Ge4 Se1 Te3 (Pm, #6), +1.6% uniaxial strain along [100], other dimensions held by rev-vdW-DF2 → hole effective mass m_h* harmonically averaged over directions 0.174 m₀, E(ε) − E(0) 1.109 meV per atom, applied uniaxial stress (σ > 0 for tension) 0.877 GPa
C10H8N2 (P21/c), +2% uniaxial strain along [001] by rVV10 (remark: doubtful) → hole effective mass m_h* harmonically averaged over directions 3.706 m₀